First-principles data

We ran optB86b-vdW on Hf2SSe2Te in P3m1, trigonal (pressurized to 1 GPa) and found that its D(E) averaged from about 0.2 eV below to about 0.2 eV above EF is 0.205 states/eV per atom.